Simulation summary

At the MS-B86bl level, the (11-20) surface of Ag3Cu in R-3m (7.0 Å film) shows a work function φ of 4.0 eV.
According to HSE03, the (11-20) face of Ti-Pt-Ag-Al compound Ti2PtAgAl2 in P-6m2 (t_film = 6.6 Å) has a work function φ of 4.7 eV.